Calculated properties

## Ca4Pd4ZnCd (C2/m)
PET-OMat-S (machine-learned potential) results
average volume per atom: 22.6 Å³/atom

## Ti2CdC MAX phase
HSE06 results
average volume per atom: 14.8 Å³/atom

## CsKTiF6 (P312, no. 149)
MS-PBEl results
average volume per atom: 23.6 Å³/atom

## K2MgCdSb2 (P-4m2, no. 115)
r2SCAN results
average volume per atom: 32.0 Å³/atom